Task: estimate the HSE06 on r²SCAN geometries result for Be-doped cubic BN (F-43m) with 1.56% of the B sites substituted (1.3×10²¹ cm⁻³) (periodically repeated neutral dopants, lattice constants fixed at the undoped r2SCAN values, no SOC) (remark: not checked against measurements).
Answer: Fermi level below the valence band edge (undoped host with as many holes in jellium) 0.225 eV

Task: estimate the HSE06 on r²SCAN+rVV10 geometries result for AlN with dual cation substitution by Be (4.17%) and Zr (4.17%) in the layered-hexagonal (h-BN-type) phase, layers held planar (0 GPa, Al₄₄Be₂Zr₂N₄₈ quasirandom supercell, single configuration) (remark: not checked against measurements).
Answer: highest filled level relative to the wurtzite phase's (aligned at the anions) 1.17 eV and lowest empty level relative to the wurtzite phase's (aligned at the anions) 0.03 eV